DFT results

[r2SCAN] InGaZnO4 (amorphous, quench rate = 3 K/ps), In atom (bonded to 5 O; to 6 O without the defect; 2.54 Å from the defect) at interstitial H (charge +1; as a hydroxyl; nearest metals Ga at 2.3 Å, In at 2.5 Å, In at 2.8 Å, In at 3.1 Å and Zn at 3.2 Å) (remark: such values missed their lab check, which had only other elements; a learned potential made the glass): ¹¹⁵In quadrupolar coupling constant C_Q = -128 MHz, asymmetry parameter η of the electric field gradient tensor = 0.60